Computed values

Q: What does GW (G0W0@HSE06) give for stannite-type ZnCu$_2$SiS$_4$?
A: The calculated smallest direct gap is 2.524 eV.
In experiments on ZnCu2SiS4 (wurtz-stannite, Pmn21), the smallest direct gap is 3.39 eV (single crystal, E perpendicular to c, extrapolated to 0 K, piezoreflectance).

Task: estimate the DFT-LDA result for monoclinic Zn$_4$Pb$_3$Te$_7$ [No. 8] (remark: doubtful: it includes the strain energy of another functional's geometry).
Answer: E$_f$ -0.20 eV/atom